DFT results

Within rev-vdW-DF2, tungsten (110) substrate carrying an adsorbed layer of atomic aluminum (lateral cell area: 1.14 nm²) is found to have a Φ at 12.3 adsorbates per nm² of 4.48 eV, an adsorbate Bader charge, averaged over the adlayer, at 12.3 adsorbates/nm² of 0.38 e, a Φ at 14.1 adsorbates per nm² of 4.62 eV and an adsorbate Bader charge, averaged over the adlayer, at 14.1 adsorbates/nm² of 0.32 e.
Within rev-vdW-DF2, a COD overlayer on Ir(211) (1.82 nm² cell, cod: 1,5-cyclooctadiene) is found to have a Φ at 2.2 adsorbates per nm² of 3.88 eV, an adsorbate Bader charge, averaged over the adlayer, at 2.2 adsorbates/nm² of -0.22 e, a Φ at 2.7 adsorbates per nm² of 3.99 eV, an adsorbate Bader charge, averaged over the adlayer, at 2.7 adsorbates/nm² of -0.17 e, a Φ at 3.3 adsorbates per nm² of 4.25 eV and an adsorbate Bader charge, averaged over the adlayer, at 3.3 adsorbates/nm² of -0.13 e.